{"compound": "HfMg3O5", "space_group": "Pmma, No. 51", "method": "DFT-r2SCAN", "net moment [μB/atom]": 0.0}